Simulation summary

According to r²SCAN+U, BaCa2VF8 in P2/m has a hole mass (along a) of 2.9 m_e.
According to r²SCAN+rVV10, C$_{15}$H$_{15}$Cl$_{5}$Cu$_{5}$N$_{3}$S$_{3}$ in Cm has a hole mass (along c) of 1.5 m_e and a hole mass (normal to the bc plane) of 27 m_e.